Calculated properties

DFT-r2SCAN gives face-centered cubic Co (1 1 0) (8.7 Å thick film) (remark: doubtful: it includes the strain energy of another functional's geometry) a γ_surf of 2.76 J m⁻². As measured, Co (Fm-3m) has a mean surface energy of 2.282 J/m² (high temperature, near melting point). DFT-r2SCAN gives the (100) surface of WGeSi [I4mm] (9.8 Å film) a density of states within about 0.2 eV of the Fermi energy of 0.546 states/eV per atom. DFT-PBE gives B20 PtAl [P213] (remark: doubtful) a density of states within about 0.2 eV of the Fermi energy of 0.182 states/eV per atom. DFT-r2SCAN predicts that Mg4Sn3SiN8 [P3m1] (remark: doubtful: the gap is so narrow that the bands may be inverted) has a directionally averaged hole effective mass (harmonic mean) of 0.397 m0. DFT-r2SCAN predicts that a neutral Ge vacancy (VGe) (site 2 of 4) in Sn2Si5Ge7 [Imm2] (28-atom simulation cell) has a mean radial shift ⟨Δr⟩ of the defect's first neighbours (negative if inward) of -0.456 Å and a maximum displacement of a host atom from its unrelaxed position of 1.825 Å. MACE-MPA-0+D3(BJ) (machine-learned potential) gives a Ga substitutional on Cd (GaCd) in NaCdSb [Pnma] (substitution level 1/8) a ΔE_sub of 0.17 eV. DFT-PBEsol gives NaLiNb2O6 [R3] a lattice constant a of 5.341 Å and a unit-cell parameter c of 13.81 Å. DFT-HSE06 gives the (11-20) surface of Pb3S2Se [P-3m1] (4.2 Å film) a theoretical band gap of 2.34 eV. HSE06@PBE gives Sr2HfZrO6 [C2/m] a theoretical band gap of 5.58 eV. PET-OMat-S (machine-learned potential) gives Cu6AsPS8 [Pm] a K0 of 73 GPa. PW91 predicts that MgCd2ZnS4 (11-20) [P3m1] (8.0 Å thick film) has a theoretical direct band gap of 2.489 eV. DFT-PBE gives PtPdSi (1 0 0) [I-4m2] (6.1 Å thick film) (remark: doubtful) a γ_surf of 1.16 J m⁻².